DFT results

low-cristobalite SiO2(101) carrying 4.9 single silanol (≡Si–OH) sites per nm², etch step (*O)2HfF2 + HF(g) → (*O)HfF3 + *OH (HF breaking the Hf-O back bond; once the site has reacted with 1 HF; Hf in place of the reacting Si atom; the site also has a dative bond to *OH), lateral cell size: 1.63 nm² | HSE06-D3(BJ)//r²SCAN+rVV10 (remark: the saddle covers only part of the step) | computed electronic gap of the thin slab model at the TS geometry, counting surface states: 7.73 eV
F-Si(110) surface with each top Si atom singly terminated, etch step (*Si)(*SiF)SiF2 + H(g) → (*Si)SiHF2 + *SiF• (H• breaking the Si-Si chain bond; once the site has reacted with 1 F2), lateral cell size: 1.25 nm² | HSE06-D3(BJ)//r²SCAN+rVV10 (remark: its k-points omit Γ, so the gap may be too wide) | computed electronic band gap of the thin slab prior to the step, with surface states included: 2.45 eV | pre-reaction highest occupied energy level of the slab with respect to vacuum: -7.45 eV | slab LUMO energy vs. vacuum before the reaction step: -4.99 eV | computed electronic band gap of the product-adsorbed thin slab, with surface states included: 1.40 eV
OH/NH-terminated β-Si3N4(0001) (6.0 OH/nm², 6.0 NH/nm²), etch step (*N)2(*NH)SiF + HCl(g) → (*N)2SiClF···*NH2 (HCl adding across the Si-N back bond (to *NH)), lateral cell size: 1.50 nm² | HSE06-D3(BJ)//r²SCAN+rVV10 (remark: one edge is a state of the slab's back; the surface is metastable, as it has a lower form) | computed electronic band gap of the thin slab prior to the step, with surface states included: 4.99 eV | pre-reaction highest occupied energy level of the slab with respect to vacuum: -7.22 eV | slab LUMO energy vs. vacuum before the reaction step: -2.22 eV | computed electronic band gap of the product-adsorbed thin slab, with surface states included: 5.00 eV
(100)-oriented Si0.5Ge0.5 with a 2×1 surface whose dimer atoms each carry one H, etch step (*Si)2SiH2 + H(g) → (*Si)SiH3 + *Si• (H• breaking the Si-Si back bond; once the site has reacted with 1 H2), at a site with one Si that starts bonded to H at 1.49, H at 1.49, Si at 2.35 and Si at 2.35 Å, whose 2.35 Å bond breaks, 1.22 nm² cell | HSE06-D3(BJ)//r²SCAN+rVV10 (remark: its k-points omit Γ, so the gap may be too wide; one random arrangement of the alloy) | computed electronic band gap of the thin slab prior to the step, with surface states included: 2.15 eV | pre-reaction highest occupied energy level of the slab with respect to vacuum: -5.28 eV | slab LUMO energy vs. vacuum before the reaction step: -3.13 eV | computed electronic band gap of the product-adsorbed thin slab, with surface states included: 1.17 eV